CaAl<sub>4</sub>S<sub>7</sub> in #31, Si at the Al position, 4b site (0.12, 0.65, 0.22) / r²SCAN with HSE06 band edges / (1−/1+) defect level above the top of the valence band: 3.31 eV / (1−/1+) defect level below the bottom of the conduction band: 1.20 eV
monoclinic ZrO<sub>2</sub>, Nb at the Zr position neighboring interstitial O / HSE06 (remark: Nb_Zr–O_i(+1) is lower with its parts further apart) / metastable (0/1+) defect level above the top of the valence band: 2.47 eV / metastable (0/1+) defect level below the bottom of the conduction band: 2.74 eV
CuMgVO4 in Cmcm, Fe on Mg's site / HSE06 / (0/1+) defect level above the top of the valence band: 0.70 eV / (0/1+) defect level below the bottom of the conduction band: 1.94 eV / (1−/0) defect level above the top of the valence band: 2.32 eV / (1−/0) defect level below the bottom of the conduction band: 0.32 eV
diamond-cubic Ge in #227, substitutional As neighboring H at an interstitial site / HSE06 / binding energy E<sub>b</sub> ((As<sub>Ge</sub>–H<sub>i</sub>)[0] formed from As<sub>Ge</sub>[1+] + H<sub>i</sub>[1−], positive = bound): 0.90 eV